DFT results

[harmonic transition-state theory on optB88-vdW//rev-vdW-DF2] AlH3(N(CH3)3)* → AlH3* + N(CH3)3* on Rh(111) precovered with 9.9 F per nm², slab cell with a surface area of 1.01 nm² (remark: the same calculation in rev-vdW-DF2 missed its lab check on clean surfaces' barriers; an adsorbed state may be short-lived; it may split as it lands; may be too fast, as any rise to the separated fragments isn't counted): decadic logarithm of the forward rate coefficient in s⁻¹ at 200 °C = -9.2, decadic logarithm of the forward rate coefficient in s⁻¹ at 300 °C = -5.2, decadic logarithm of the forward rate coefficient in s⁻¹ at 400 °C = -2.3
[harmonic transition-state theory on optB88-vdW//rev-vdW-DF2] the reaction Ru(EtCp)(dmpd)* → Ru(EtCp)* + dmpd* on Ru(10-15) precovered with 5.9 NH per nm², 1.69 nm² cell, dmpd: 2,4-dimethylpentadienyl (remark: the same calculation in rev-vdW-DF2 missed its lab check on clean surfaces' barriers; the layer rearranges into a higher form than its reference, and a lower one may exist; the search may have missed a lower arrangement of the layer; may be too fast, as any rise to the separated fragments isn't counted): decadic logarithm of the forward rate coefficient in s⁻¹ at 200 °C = 5.2, decadic logarithm of the forward rate coefficient in s⁻¹ at 300 °C = 6.6, decadic logarithm of the forward rate coefficient in s⁻¹ at 400 °C = 7.5, log₁₀ of the reaction probability per gas-surface collision at 300 °C, without blocking by the layer = 0.0